Simulation summary

Task: estimate the r2SCAN+U result for Ac2CoRhO6 (space group R-3).
Answer: calculated band gap 0.00 eV

Task: estimate the PBE result for NaIn2Pb (space group P4/mmm).
Answer: calculated band gap 0.00 eV